First-principles data

| crystal | space group | case | method | remark | cell volume per atom [A^3/atom] |
|---|---|---|---|---|---|
| ZrPt2Se6 | P-3m1, #164 | uniaxially strained by -2% along [1-100] | GFN1-xTB (tight binding) | doubtful: it relaxed to a cell whose proportions differ from the given one's by over 8% | 20.2 |